Simulation summary

Calculations on interstitial H in half-Heusler ZrNiSn (F-43m) with HSE yield a (0/+) donor level above the valence band of 0.57 eV and a (0/+) donor level below the conduction band of 0.01 eV.

Calculations on a cadmium antisite on the arsenic site (Cd_As) in CaAl2Si2-type BaCd2As2 (No. 164) with HSE (remark: further charges may be stable) yield a (-/0) acceptor level above the valence band of 0.87 eV and a (-/0) acceptor level below the conduction band of 0.11 eV.

With r2SCAN with HSE06 band edges, we obtain for a gallium dopant on a silicon site (Ga_Si) in α-Si3N4 (on the 6c site with fractional coordinates (0.09, 0.83, 0.29)) (remark: further charges may be stable) a (-/0) acceptor level above the valence band of 1.14 eV and a (-/0) acceptor level below the conduction band of 4.99 eV.

With DD-RSH-CAM, we obtain for a zinc antisite on the nitrogen site (Zn_N) in wurtsalt ZnZrN2 (No. 156) (on the 1c lattice site with fractional coordinates 2/3, 1/3, 0.19) a (2+/3+) triple donor level above the valence band of 2.71 eV, a (2+/3+) triple donor level below the conduction band of 0.68 eV, a (2-/-) double acceptor level above the valence band of 2.89 eV, a (2-/-) double acceptor level below the conduction band of 0.50 eV, a (3-/2-) triple acceptor level above the valence band of 3.16 eV and a (3-/2-) triple acceptor level below the conduction band of 0.23 eV.

Calculations on In on Ba's site in BaIn2O4 (P21/m) with r2SCAN with HSE06 band edges (remark: further charges may be stable) yield a (-/+) transition level above the valence band of 2.66 eV and a (-/+) transition level below the conduction band of 1.04 eV.

With r2SCAN+rVV10 with HSE06 band edges, we obtain for an arsenic vacancy defect (Vac_As) in Al2SbAs (No. 115) (remark: further charges may be stable) a (-/+) transition level above the valence band of 0.61 eV and a (-/+) transition level below the conduction band of 0.72 eV.

Calculations on an aluminum dopant on a zinc site (Al_Zn) in MgZn3O4 (No. 31) (2a (0, 0.83, 0.5)) with r2SCAN with HSE06 band edges yield a (0/+) donor level above the valence band of 3.15 eV and a (0/+) donor level below the conduction band of 0.06 eV.

With r2SCAN with HSE06 band edges, we obtain for Sb vacancy in Ba2ScSbO6 (Fm-3m) (remark: further charges may be stable) a (0/2+) transition level above the valence band of 1.42 eV, a (0/2+) transition level below the conduction band of 3.93 eV, a (-/0) acceptor level above the valence band of 1.59 eV, a (-/0) acceptor level below the conduction band of 3.75 eV, a (5-/-) transition level above the valence band of 2.10 eV and a (5-/-) transition level below the conduction band of 3.25 eV.

Calculations on Ba on La's site in BaLa2PtO5 (P4/mbm) with HSE (remark: further charges may be stable) yield a (-/0) acceptor level above the valence band of 0.40 eV and a (-/0) acceptor level below the conduction band of 3.27 eV.

With HSE, we obtain for an iron dopant on a cadmium site (Fe_Cd) in HgCd2S3 (No. 36) a (0/+) donor level above the valence band of 0.66 eV and a (0/+) donor level below the conduction band of 0.95 eV.

Calculations on an aluminum dopant on a magnesium site (Al_Mg) in BaMg2Bi2 (No. 164) with r2SCAN+rVV10 with HSE06 band edges yield a (0/+) donor level above the valence band of 1.12 eV and a (0/+) donor level below the conduction band of 0.00 eV.

Calculations on a chlorine dopant on an oxygen site (Cl_O) in hexagonal Li2O2 (No. 194) with HSE yield a (0/+) donor level above the valence band of 0.98 eV, a (0/+) donor level below the conduction band of 3.46 eV, a (-/0) acceptor level above the valence band of 2.16 eV and a (-/0) acceptor level below the conduction band of 2.28 eV.

With HSE, we obtain for interstitial fluorine (F_i) in MgAu2F8 (No. 14) a (0/+) donor level above the valence band of 0.94 eV, a (0/+) donor level below the conduction band of 3.24 eV, a (-/0) acceptor level above the valence band of 2.43 eV and a (-/0) acceptor level below the conduction band of 1.75 eV.

With DD-RSH-CAM, we obtain for a nitrogen dopant on an oxygen site (N_O) in Sr2DyNbO6 (No. 14) (Wyckoff position 4e at (0.35, 0.23, 0.05)) (remark: 4f levels left out) a (2+/3+) triple donor level above the valence band of 2.23 eV and a (2+/3+) triple donor level below the conduction band of 3.93 eV.

Calculations on Cl on O's site in Sr2Al2O5 (Ima2) (site 8c at 0.14 0.05 0.49) with DD-RSH-CAM yield a (0/+) donor level above the valence band of 5.36 eV, a (0/+) donor level below the conduction band of 0.95 eV, a (-/0) acceptor level above the valence band of 5.44 eV and a (-/0) acceptor level below the conduction band of 0.87 eV.

Calculations on a nitrogen antisite on the indium site (N_In) in luzonite-type InGa3N4 with r2SCAN with HSE06 band edges (remark: further charges may be stable) yield a (+/2+) double donor level above the valence band of 0.67 eV, a (+/2+) double donor level below the conduction band of 1.47 eV, a (0/+) donor level above the valence band of 2.05 eV and a (0/+) donor level below the conduction band of 0.09 eV.